Computed values

With r2SCAN meta-GGA, we obtain for MgAgSn (No. 216) an E_f of -0.2 eV per atom. Calculations on KSc2F7 (Cmmm) with ωB97X yield a calculated energy band gap of 13.8 eV. With vdW-DF-C09, we obtain for MoNi5 (No. 65) (remark: doubtful: it includes the strain energy of another functional's geometry) an E_f of -0.1 eV per atom. With HSE06 hybrid DFT, we obtain for AgTlGeF6 (No. 149) (ε_biax = -1.5% in the (0001) plane) a calculated energy band gap of 5.0 eV. Calculations on TiMo2Ru (No. 71) with AM05 yield an atomic volume of 15 Å^3/atom. Calculations on YRuO3 (No. 62) (ε_biax = +0.8% in the (010) plane) with DFT (PBEsol) yield a softest optical mode frequency at q = 0 (negative if unstable) of 84.25 1/cm. With WC, we obtain for CsCl-type CoSi (Pm-3m) (-2.25% biaxial strain in the (001) plane) a density of states within about 0.2 eV of the Fermi energy of 0.671 states/eV per atom, an average Fermi velocity of 3.357 10⁵ m/s, a spin polarisation near the Fermi level of -34.75 % and a largest local magnetic moment (spin contribution) of 0.465 μ_B. Calculations on Ga2CS (No. 122) with PET-OMat-S+D3(BJ) (machine-learned potential) yield an atomic volume of 16 Å^3/atom.